RPA@r²SCAN run on TaMoRh8 [Cmmm] finished: excess enthalpy over a mechanical mixture of I4/mmm MoRh4 and I4/mmm TaRh4 = -15.33 meV/atom